Calculated properties

crystal & space group & system & functional & remark & energy of formation [eV per atom] \\
\hline
HfZrCN & P-3m1, no. 164 & superlattice with 4/4 periodicity & DFT-r2SCAN & - & -1.54 \\
V2FeRu intermetallic & Pmma, no. 51 & superlattice with 4/4 periodicity & DFT-r2SCAN & doubtful: it includes the strain energy of another functional's geometry & -0.16 \\